First-principles data

Mg2CdZn2Se5 (#44); vdW-DF-C09; volume: 25.6 Å³ per atom